First-principles data

crystal & space group & case & functional & remark & result \\
\hline
Ni$_3$Si (trinickel silicide) & Pm-3m & Br bound to the Ni vacancy, Br coordinated by 11 Ni and 1 Si, one Si displaced from its lattice site onto the Ni sublattice & r²SCAN & - & Bader charge on Br -0.40 e; V$_{Bader}$(Br) 14.9 Å^3 \\
excess bromine atom in a-Ta$_{36}$Si$_{14}$N$_{50}$ & - & in one cell, at the most stable site, with nearby atoms Ta 2.63, Si 2.69, N 2.70, N 2.72, N 2.80, N 2.81, Ta 2.84, Ta 2.87, N 2.88, N 2.93, Ta 3.09 Å away & r²SCAN & a learned potential made the glass & Br Bader charge -0.56 e; approximate partial volume of Br 14.7 Å^3; largest displacement of any host atom (here Ta) 0.80 Å \\